1. free-standing HfO<sub>2</sub> slab (parent phase: polar orthorhombic Pca21, orientation: (001), cation layers: 6), polar axis c, each side gains 4 H<sub>2</sub>O for every 26 Å² cell, face names follow the film's polarization when cut: HSE06 on r2SCAN+rVV10 geometries (remark: not checked against measurements; the film left that phase as it relaxed, and what it became depends on the search) slab energy in excess of the bulk crystal and free H<sub>2</sub>O at 0 K, divided by the total area of both surfaces -0.809 J/m^2, ΔE vs. bulk m-phase (P21/c) and free H<sub>2</sub>O at 0 K -148.0 meV per cation